Computed values

Calculations on Ge2SSe2Te (P3m1) with rVV10 yield a cell volume per atom of 24.6 Å³/atom.
With PBE0+SOC, we obtain for stannite Cu2HgSiTe4 (I-42m) (+1.6% uniaxial strain along [100]) a cell volume per atom of 28.2 Å³/atom.
With MACE-MPA-0 (machine-learned potential), we obtain for Cu2HgS2SnTe2 (Fmm2) a cell volume per atom of 26.4 Å³/atom.
With mBEEF, we obtain for Au4BrClK6 (I4/mmm) a cell volume per atom of 32.0 Å³/atom.
With DFT (LDA), we obtain for F6HgPb (R-3) a cell volume per atom of 14.4 Å³/atom.
Calculations on Nb10PbSn (C2/m) (-0.75% uniaxial strain along [100]) with DFT-PBEsol yield a cell volume per atom of 18.1 Å³/atom.
Calculations on TiRu6P4 (P-6m2) with PET-OMAD-S (machine-learned potential) yield a cell volume per atom of 13.2 Å³/atom.
With DFT-PBEsol, we obtain for Rh3Sn (I4/mmm) (-2% biaxial strain in the (100) plane) a cell volume per atom of 14.6 Å³/atom.
Calculations on FeNdSi3 (I4mm) with PBEsol+U yield a cell volume per atom of 16.2 Å³/atom.
Calculations on Cd7MgSSe7 (P3m1) (-1.5% biaxial strain in the (0001) plane) with PET-OMAD-S+D3(BJ) (machine-learned potential) yield a cell volume per atom of 26.2 Å³/atom.
With SOGGA, we obtain for MgNSr3 (Pm-3m) a cell volume per atom of 29.7 Å³/atom.
Calculations on As5In6Sb (Cm) with DFT-PBEsol yield a cell volume per atom of 29.6 Å³/atom.